When Feᵢ in beta-trisilicon tetranitride (net charge: +2, number of unpaired electrons: 4) is calculated with r²SCAN, the distance between Fe and its 4 nearest N neighbours is 2.38 angstrom and the 5th to 6th shortest Fe–N interatomic distance is 2.40 angstrom.